DFT results

La3IrIn3Ge2 (space group P-62m) / r2SCAN meta-GGA / magnitude of e²qQ/h at the In site: 306 MHz / highest NQR transition frequency for In: 50.7 MHz / principal component of the electric field gradient at the germanium site: -13.1 ×10²¹ V/m² / EFG asymmetry (Ge): 0.00 / magnitude of e²qQ/h at the Ge site: 62.1 MHz / highest NQR transition frequency for Ge: 10.3 MHz
indium vanadium iodide InVI$_4$ (space group C2/m, monoclinic) / r2SCAN+U+rVV10 / magnitude of e²qQ/h at the V site: 0.581 MHz / highest NQR transition frequency for V: 0.124 MHz
manganese chromium tantalum oxide Mn$_2$CrTaO$_6$ (space group R3, rhombohedral) / r2SCAN+U / magnitude of e²qQ/h at the Ta site: 60.0 MHz / highest NQR transition frequency for Ta: 12.9 MHz
strontium palladium hafnium oxide Sr$_2$PdHfO$_6$ (space group P2$_1$/c, monoclinic) / r2SCAN meta-GGA / magnitude of e²qQ/h at the Hf site: 112 MHz / highest NQR transition frequency for Hf: 22.9 MHz
Li3LaBi2S6 (space group C2/m) / r2SCAN meta-GGA / magnitude of e²qQ/h at the Bi site: 21.7 MHz / highest NQR transition frequency for Bi: 3.56 MHz
rubidium cobalt manganese chloride RbCoMnCl$_6$ (space group P1, triclinic) / r2SCAN+U+rVV10 / magnitude of e²qQ/h at the Co site: 83.2 MHz / highest NQR transition frequency for Co: 17.3 MHz / principal component of the electric field gradient at the manganese site: -3.72 ×10²¹ V/m² / EFG asymmetry (Mn): 0.08 / magnitude of e²qQ/h at the Mn site: 29.7 MHz / highest NQR transition frequency for Mn: 8.90 MHz
BaYAgTe$_2$S (space group Cmcm, orthorhombic) / r2SCAN+rVV10 / magnitude of e²qQ/h at the S site: 6.99 MHz / highest NQR transition frequency for S: 3.65 MHz
ScZrFe$_2$Si$_2$C (space group Cm, monoclinic) / r2SCAN meta-GGA / magnitude of e²qQ/h at the Zr site: 6.98 MHz / highest NQR transition frequency for Zr: 2.07 MHz / principal component of the electric field gradient at the carbon site: -3.02 ×10²¹ V/m² / EFG asymmetry (C): 0.40
C$_6$H$_8$ClNO (space group P2$_1$/c, monoclinic) / r2SCAN+rVV10 / magnitude of e²qQ/h at the N site: 1.05 MHz / highest NQR transition frequency for N: 0.837 MHz / principal component of the electric field gradient at the chlorine site: 2.38 ×10²¹ V/m² / EFG asymmetry (Cl): 0.64 / magnitude of e²qQ/h at the Cl site: 4.71 MHz / highest NQR transition frequency for Cl: 2.51 MHz
K2CaMgBr6 (space group P21/c) / r2SCAN+rVV10 / magnitude of e²qQ/h at the Ca site: 0.308 MHz / highest NQR transition frequency for Ca: 0.066 MHz / principal component of the electric field gradient at the magnesium site: 0.169 ×10²¹ V/m² / EFG asymmetry (Mg): 0.71 / magnitude of e²qQ/h at the Mg site: 0.814 MHz / highest NQR transition frequency for Mg: 0.226 MHz
C$_{21}$H$_{48}$N$_3$NaZn (space group P1, triclinic) / r2SCAN+rVV10 / magnitude of e²qQ/h at the Zn site: 74.7 MHz / highest NQR transition frequency for Zn: 21.8 MHz
LaNiGa$_3$ intermetallic (space group I-4m2, tetragonal) / r2SCAN meta-GGA / magnitude of e²qQ/h at the Ni site: 3.41 MHz / highest NQR transition frequency for Ni: 1.71 MHz